Simulation summary

We ran r2SCAN on Mg on Al's site next to Y on Al's site in α-Al2O3 [R-3c] (charge -1, atom: Mg with 6 O at 1.92 to 2.11 Å, part of the defect) and found that its Bader charge of Mg (ground state) is 1.66 e.

We ran r2SCAN on the Be–Si complex (Be_Ga–Si_Ga) in zinc-blende GaAs [F-43m, cubic] (charge 0, Cs symmetry, local vibrational mode: the 6th highest of 6) and found that its share of the mode's kinetic energy (on the defect's Si) is 0.80, its share of the mode's kinetic energy (on an As 2.41 Å from the defect's Si) is 0.06, its share of the mode's kinetic energy (on an As 2.40 Å from the defect's Si, the higher in share of 2 such) is 0.05, its share of the mode's kinetic energy (on an As 2.40 Å from the defect's Si, the lower in share of 2 such) is 0.04 and its angle of the motion from a ⟨100⟩ direction (for the defect's Si) is 8 degrees.

When interstitial Li in BiSbTe3 [P2/m] (an ordered alloy, in the growth that favours it most, with chemical potentials relative to the elements of -1.66 eV for Li) is calculated with r²SCAN+rVV10 with HSE06 band edges + a hydrogenic model with r²SCAN's band mass (remark: an unsure finite-size correction; a lower state may be missing; not checked against measurements), the formation energy with Fermi level at valence band top (charge 0) is 0.68 eV.

When Ni(CO)4 adsorbed on the Si-terminated NiSi2(111) surface pre-covered by 5.2 H nm⁻² (A = 1.15 nm²) is calculated with rev-vdW-DF2 (remark: an adsorbed state may be short-lived), the net Bader charge on the adsorbate is -0.04 e, the work function change on adsorption is -0.08 eV and the highest harmonic wavenumber of the adsorbate is 2097 cm-1.